Computed values

In₂AlGaSe₄ [C2]
functional: r²SCAN+rVV10
formation enthalpy: -0.69 eV atom⁻¹

Ba₂SrIn₃Sn₃H₃ [R3]
functional: DFT (LDA)
formation enthalpy: -0.55 eV atom⁻¹

Ti2VB6 [P6/mmm]
functional: RPA@r²SCAN
formation enthalpy: -0.93 eV atom⁻¹

V₂Ru [P3̄m1]
functional: DFT-r2SCAN
formation enthalpy: -0.37 eV atom⁻¹

Pd₆In₃Mg₂Ga [Cmmm]
functional: DFT-r2SCAN
formation enthalpy: -0.64 eV atom⁻¹

CsMgZn₃P₃ [Pmm2]
functional: MACE-MPA-0 (machine-learned potential)
formation enthalpy: -0.40 eV atom⁻¹

CuAg [Fd3̄m]
functional: PET-OMAD-S (machine-learned potential)
formation enthalpy: 0.13 eV atom⁻¹

Sn₂Be₂SSe₃ [P3m1]
functional: DFT-r2SCAN
formation enthalpy: -0.55 eV atom⁻¹

Hf₃ZrMo₆Cr₂ [R3m]
functional: DFT-r2SCAN
formation enthalpy: -0.08 eV atom⁻¹

Ge₃SbGaTe₆ [R3m]
functional: r²SCAN+SOC
remark: doubtful: it includes the strain energy of another functional's geometry
formation enthalpy: -0.08 eV atom⁻¹

ordered Ca₂Sb₀.₅As₀.₅ [P4/mmm]
functional: OFR2
formation enthalpy: -0.92 eV atom⁻¹

Li₂NbAsO₆ [R3̄]
functional: DFT-HSE06
formation enthalpy: -2.07 eV atom⁻¹